{"compound": "Na3CeSb2S6", "space_group": "C2/m", "method": "r²SCAN", "electrons per atom (filled shells, Ce 5d)": 1.8, "electrons per atom (filled shells, Ce 4f)": 1.2, "band centre from the valence band top (filled shells, Ce 4f) [eV]": -0.29, "electrons per atom (filled shells, Sb 5s)": 1.9, "band centre from the valence band top (filled shells, Sb 5s) [eV]": -8.81, "electrons per atom (filled shells, Sb 5p)": 2.2}
{"compound": "Ca5(HAsO4)2(AsO4)2·4H2O", "space_group": "C2/c", "method": "r²SCAN", "electrons per atom (filled shells, H 1s)": 0.4, "band centre from the valence band top (filled shells, H 1s) [eV]": -6.79, "electrons per atom (filled shells, As 4s)": 0.5, "band centre from the valence band top (filled shells, As 4s) [eV]": -7.87, "electrons per atom (filled shells, As 4p)": 1.2, "band centre from the valence band top (filled shells, As 4p) [eV]": -4.03}